Calculated properties

| compound | space group | method | average of the 13 shortest interatomic distances from the Pd site [angstrom] |
|---|---|---|---|
| CoPdSi₂ | P2₁, monoclinic | GGA-PBE | 2.680 |